optB86b-vdW predicts that B5PAsSb3 (space group R3m) (-1.5% biaxial strain in the (10-10) plane) has a calculated Eg of 0.37 eV.

r2SCAN+D3(BJ)-ATM predicts that C5Nb2Si2Ti (space group No. 156) (cell parameters taken from ZrNb2Si2C5) has a calculated Eg of 0.00 eV.